Computed values

compound & symmetry & case & theory & calculated HOMO-LUMO energy gap ΔE$_{HL}$ [eV] \\
\hline
ordered Ge$_{0.25}$Si$_{0.75}$ & P2$_1$/m, #11 & P dopant on a Ge site (PGe) (next to 3 Ge and 1 Si), dopant: P, 12.5% & revTPSS & 0.000 \\
CuPt-ordered GaInAs2 & R3m & neutral In vacancy, 28-atom cell & PBE+D3 & 0.000 \\